At the r2SCAN level, Ag5Sn (space group P-62m) (+1% biaxial strain in the (0001) plane) shows a volume per atom of 18 Å³ per atom. According to PBEsol, LiRuSb2O6 (space group R3) has an E_form of -1.3 eV per atom. According to PBEsol+D3(BJ), CdZn2Te3 (space group P3m1, No. 156) (P = 1.5 GPa) has a min. optical phonon freq. at Γ (imag. as negative) of 14.52 cm⁻¹. According to vdW-DF-C09, HfVS4 (space group P2/m, No. 10) has a volume per atom of 19 Å³ per atom. At the r²SCAN+SOC level, Mg2Zn3STe4 (space group R3m, No. 160) shows an E_form of -0.8 eV per atom. According to r2SCAN, L12 Ni3Pd (space group Pm-3m) has an electronic density of states near the Fermi level (within about 0.2 eV) of 1.281 states/eV per atom, an average electron speed at the Fermi level of 2.946 10⁵ m/s, a spin polarization ratio near the Fermi energy of -76.97 % and a largest local spin magnetic moment μ_spin of 0.869 Bohr magnetons. At the HSE06 level, LaRuGe2 (space group R-3m, No. 166) (in the unit cell of LaNiGe2) shows a min. optical phonon freq. at Γ (imag. as negative) of 81.82 cm⁻¹. According to MACE-MPA-0 (machine-learned potential), Si5C3 (space group R3m) (+2% uniaxial strain along [0001]) (remark: without LO-TO splitting) has a highest-frequency Γ mode without LO–TO splitting of 659 cm⁻¹. According to PBEsol, Zr5Zn (space group P-62m, No. 189) has a volume per atom of 21 Å³ per atom. At the r2SCAN level, GaAlB2N4 (space group Amm2, No. 38) (ε_biax = -1.5% in the (001) plane) shows a strain energy of 6.281 meV per atom and a mean biaxial stress (tension positive) of -7.894 GPa. According to HSE06, In2ScAl2N5 (space group R3m, No. 160) (in the unit cell of In2GaAl2N5) has a calculated electronic band gap of 2.4 eV. At the BEEF-vdW level, CaC4Se4 (space group I41/amd, No. 141) shows a min. optical phonon freq. at Γ (imag. as negative) of -37.29 cm⁻¹.